DFT results

HSE06@PBE gives InBN2 (R3m) (on the lattice of GaBN2) a calculated smallest direct gap of 2.821 eV.
DD-r2SCANH gives K2O8IBr (I-4m2) a calculated smallest direct gap of 6.987 eV.